Calculated properties

* a stack of amorphous HfO2 between W(110) electrodes, interface 2: r²SCAN (remark: one small model of the interface) areal density of W-Hf bonds from electrode to oxide 4.4 per nm², mean length of W-Hf bonds from electrode to oxide 3.09 Å, areal density of W-O bonds from electrode to oxide 13.2 per nm², mean length of W-O bonds from electrode to oxide 2.23 Å
* bare Ru(0001), reaction Ru(tmm)(CO)3 → Ru(tmm)(CO)2* + CO* (Ru(tmm)(CO)3 = tricarbonyl(trimethylenemethane)ruthenium) at a full inhibitor layer of butanal (bound by butanal → C4H7O* + ½ H2; 3.8 per nm²), less one molecule per cell,, 1.57 nm² cell: r²SCAN+rVV10 (remark: not checked against measurements; the inhibitors move aside, over an unknown barrier; the top may be a constrained point on the way into the layer) transition-state energy (relative to the separated reactants) -0.03 eV, shift of the transition-state energy by the inhibitor (inhibited less uninhibited surface, each at its best site) 3.91 eV
* polar orthorhombic HfO2 with both Si substitution (6.25% of cation sites) and uncompensated O-site vacancies (3.12% of O sites), unstressed, disorder represented by a single Hf30Si2O62 quasirandom cell: r²SCAN+rVV10 (remark: not checked against measurements) computed band gap (counting any defect levels) 1.62 eV
* the gas-phase reaction BF2(OH) → BF2 + OH: CCSD(T)//PBE0-D3(BJ) (remark: not checked against measurements) bond dissociation enthalpy at 298 K 628.1 kJ/mol